Computed values

| Compound | Space group | Case | Theory | Remark | Result |
|---|---|---|---|---|---|
| bixbyite In2O3 | Ia-3 | Re on In's site, on the 24d site with 6 O neighbours at a mean 2.19 Å, in the growth that favours it most, with chemical potentials relative to the elements of 0 eV for Re and -0.93 eV for In | r2SCAN with HSE06 band edges | a lower state may be missing; an unsure finite-size correction; not checked against measurements | defect formation energy at the valence band maximum (q = +4) -6.86 eV |
| gaseous PH2(NEt2)⁺ | - | doublet, cation of: (diethylamino)phosphine | ωB97X-D3(BJ) | - | zero-point energy 4.310 eV |
| diamond cubic Si | No. 227 | aluminum-vacancy complex (V_Si–Al_Si), charge 0, spin 1/2, about C2h symmetry, nucleus: Si with 4 Si at 2.35 to 2.36 Å, 3.96 Å from the atom with the most spin, mean of 4 alike | r2SCAN on HSE06 geometries | sensitive to the k-mesh; the isotropic part lacks core polarization | ²⁹Si isotropic hf coupling (Axx + Ayy + Azz)/3 -9.84 MHz; anisotropic ²⁹Si hyperfine constant b (A∥ = a + 2b) -3.01 MHz |
| monoclinic InAl7N8 | No. 8 | ruthenium substitutional on aluminum (Ru_Al), chemically ordered alloy, 4b site, 4 N neighbors, mean bond length 1.90 Å | hybrid DFT (HSE06) | less sure for a partly filled d or f shell; the host's gap may be too narrow | (-/2-) charge transition level above the VBM 4.14 eV; (-/2-) charge transition level below the CBM 0.41 eV |
| gas-phase dissociative ionization e⁻ + IrCp(NMe3) → Ir(NMe3)⁺ (rearranged) + Cp + 2 e⁻ | - | - | B2GP-PLYP-D3(BJ)//ωB97X-D3(BJ) | not checked against measurements | thermochemical threshold Eth(0 K) 9.51 eV |
| (101) surface of α-cristobalite SiO2 with a single-silanol density of 4.9 nm⁻² | - | etch step (*O)3TiF + HF(g) → (*O)2TiF2···*OH (HF adding across the Ti-O back bond; Ti in place of the reacting Si atom), supercell cross-section 1.63 nm² | HSE06-D3(BJ)//r2SCAN+rVV10 with a CCSD(T) cluster correction | r2SCAN+rVV10 missed its lab check on barriers | energy barrier from the adsorbed reactants to the transition state 0.43 eV; barrier height relative to the separated reactants 0.04 eV; reverse barrier 0.47 eV; overall Ea (max. rise from any state to a later state) 0.43 eV |
| w-InN | - | lanthanum substitutional on indium (La_In) | hybrid DFT (HSE06) | - | distance between La and its nearest neighbor N in the 0 charge state 2.33 Å; magnitude of the La displacement from its lattice site for defect charge 0 0.03 Å |
| Si–Si backbond rupture by HF2⁻ in an aqueous medium at a Si(100) site modeled as Si(OH)2-Si on an edge of a Si10 cage with H termination | - | 3 additional explicit water molecules, 1 M etchant, associative mechanism | ωB97M-V/SMD//B3LYP-D4 | this method missed its lab check; the change with temperature is unreliable | ΔG‡ at 80 °C (maximum rise in G from the reactants or any prior minimum) 62.6 kJ mol⁻¹; log10 of the Eyring rate constant per bond (s⁻¹) at 80 °C and 1 M etchant 3.6 |
| polar Pca2₁ phase of Hf0.5Zr0.5O2 with 6.25 cat.% Sc and compensating vacancies on 1.56% of O sites | - | (001)-oriented film at -3% epitaxial strain, biaxial, one Hf15Zr15Sc2O63 special quasirandom structure, uniform switching in which polar layers become spacers and vice versa | HSE06 on r2SCAN+rVV10 geometries | not checked against measurements | energy barrier to polarisation reversal, ΔEb 54.0 meV per formula unit |
| V_Si near the interface of a pseudomorphic Si0.75Ge0.25 epilayer on Si(001) | - | distance from interface 1 into Si0.75Ge0.25 = 4.8 Å, 4 bonds to Si | TASK | one site in one model; a nearby site is lower; a lower state of another sort isn't counted; includes a wider rearrangement of the stack; the same calculation in HSE06 missed its lab check | effective correlation energy U_eff at charge state -1 0.05 eV |
| gas-phase ion-pair formation e⁻ + MeNHNH2 → NHMe⁺ (rearranged) + NH2⁻ + e⁻ | - | parent molecule: methylhydrazine | r2SCAN-D4//ωB97X-D3(BJ) | not checked against measurements | thermochemical threshold Eth(0 K) 8.03 eV |
| reaction 2 RuSi(s) + SiH3CH3(g) → Ru2Si3(s) + H2(g) + CH4(g) | - | - | r2SCAN+rVV10//rev-vdW-DF2 | not checked against measurements | ΔEel for the reaction -0.93 eV; Gibbs free energy change at 200 °C for gaseous reactants and products each at 1 bar -1.32 eV; Gibbs free energy change at 300 °C for gaseous reactants and products each at 1 bar -1.41 eV; Gibbs free energy change at 400 °C for gaseous reactants and products each at 1 bar -1.49 eV |
| gas-phase silylation reaction SiHCl3 + SiH4 → SiH3SiHCl2 + HCl | - | - | ωB97X-D3(BJ) | - | R_Si–Cl (reacting bond in reactant 1) 2.03 Å; Si–Cl Mayer bond order in the first reactant (reacting bond) 1.22; net charge on the Si atom in reactant 1 by Hirshfeld partitioning 0.35 e; second reactant's reacting H–Si bond length 1.48 Å; Mayer bond order of the second reactant's reacting hydrogen–silicon bond 0.96 |
| the aqueous equilibrium [Al(HO2)(H2O)5]²⁺ ⇌ [Al(HO2)(OH)(H2O)4]⁺ + H⁺ | - | ligand, in any protonation state: peroxide | r2SCAN-D4/SMD//B3LYP-D4 with 12 explicit outer waters | the same calculation in ωB97M-V/SMD missed its lab check; the method's mean absolute error on like measurements is 2.6 log units | negative base-10 logarithm of the acid dissociation constant at 25 °C 4.2 |
| gaseous SiF(NH3) | - | name: amminefluorosilicon | ωB97M-V without VV10//ωB97X-D3(BJ) | not checked against measurements | mean static electronic polarisability 8.59 Å^3 |
| reaction TiF4(g) + 3 SiCl4(g) + 6 H2(g) → TiSi2(s) + SiF4(g) + 12 HCl(g) | - | - | rev-vdW-DF2 | this method missed its lab check, putting depositions too far uphill | ΔEel for the reaction 7.94 eV; Gibbs free energy change at 200 °C for gaseous reactants and products each at 1 bar 5.72 eV; Gibbs free energy change at 300 °C for gaseous reactants and products each at 1 bar 5.25 eV; Gibbs free energy change at 400 °C for gaseous reactants and products each at 1 bar 4.78 eV |
| amorphous In-Ga-Zn-O (In:Ga:Zn = 4:2:3) | - | 11 O atoms (those within 4 Å of the defect) at interstitial H (charge -1; as H on metal; nearest metals In at 1.8 Å, In at 2.1 Å, Zn at 2.5 Å, Ga at 2.5 Å and Zn at 3.2 Å) | DFT (r2SCAN) | not checked against measurements; a learned potential made the glass; usually not the lowest form at this charge; without the cell's charged background, about 0.2 eV higher per unit of positive charge | average initial-state O 1s core-level binding energy shift relative to the same atoms in the defect-free structure -0.11 eV |
| hexagonal Ru | No. 194 | H on an interstitial site at the growth-type I1 stacking fault on (0001) | DFT (r2SCAN) | not checked against measurements | segregation energy at the lowest-energy site in the fault (negative = bound) -0.084 eV |
| the gas-phase dissociation EtCOOH⁺ → CH2C(O)OH⁺ (rearranged) + CH3 | - | parent molecule: propionic acid | ωB97M-V//ωB97X-D3(BJ) | not checked against measurements | 0 K dissociation energy 1.59 eV |
| beta-Si3N4 | P63/m | N on Si's site, net spin 1 μB at charge +2 and 0 μB at charge +1 | DFT (r2SCAN) | a lower electronic state was found; one charge would lose its carrier to a band; from an extrapolated curve; such values missed their lab check | energy released on relaxing charge state +2 from the equilibrium geometry of charge state +1 to its own 1.71 eV |
| cubic IrAl | No. 221 | Ni_Al at the (110) APB, 1/2[1-11] shift, after a sideways translation away from the ideal geometry | DFT (r2SCAN) | - | μ(Ni) at the nearest site to the fault plane 0.92 Bohr magnetons; magnetic moment of Ni far from the fault 0.83 Bohr magnetons |
| zircon-type ZrSiO4 | - | interstitial hydrogen (H_i), net charge -1 e | DFT (r2SCAN) | such values missed their lab check | O 1s core-electron binding energy shift ΔCEBE referenced to defect-free bulk (initial-state model, mean of 2 atoms at a distance of 2.0 Å from the defect centre) -0.46 eV; O 1s core-electron binding energy shift ΔCEBE referenced to defect-free bulk (initial-state model, mean of 4 atoms at a distance of 2.2 Å from the defect centre) -0.51 eV; O 1s core-electron binding energy shift ΔCEBE referenced to defect-free bulk (initial-state model, mean of 2 atoms at a distance of 3.3 Å from the defect centre) -0.68 eV; O 1s core-electron binding energy shift ΔCEBE referenced to defect-free bulk (initial-state model, mean of 3 atoms at a distance of 3.5 Å from the defect centre) -0.21 eV |
| the gas-phase reaction HfMe4 + H2O → HfMe3(OH) + CH4 | - | - | ωB97M(2)//PBE0-D3(BJ) | not checked against measurements; a structure keeps a stray imaginary mode; the reactants first form a complex; the barrier from the reactants' complex may be much higher | single-step enthalpy of the transition state relative to separated reactants at 298 K -10.6 kJ mol⁻¹ |
| aqueous cleavage of the Si-O bond of Si(OH)3-OCH3 (a cluster model of deposited SiO2) by HF | - | 3 additional explicit water molecules, 1 M etchant, associative mechanism | ωB97M-V/C-PCM//B3LYP-D4 | this method missed its lab check; the change with temperature is unreliable | log10 of the Eyring rate constant per bond (s⁻¹) at 80 °C and 1 M etchant 0.9 |